Simulation summary

Compound; Space group; Case; Theory; Remark; Result
ZrNi₆Si₄; P6̄m2, no. 187; point defect Ga(Si) (6-fold site), 1 out of 12; HSE; -; density of states within about 0.4 eV of the Fermi level 0.353 states/eV per atom
CdSbP; C2, no. 5; point defect Bi(Sb), 1 out of 8; r2SCAN+SOC; doubtful: it includes the strain energy of another functional's geometry; substitution energy 0.3 eV